{"formula": "Mg4In4Al", "sg": "Cm", "xc": "r²SCAN", "density of states within about 0.2 eV of the Fermi level [states/eV per atom]": 0.404}
{"formula": "Mn₂CaTl₂Te₄", "sg": "C2/m, No. 12", "xc": "HSE", "net moment [μB/atom]": 0.00}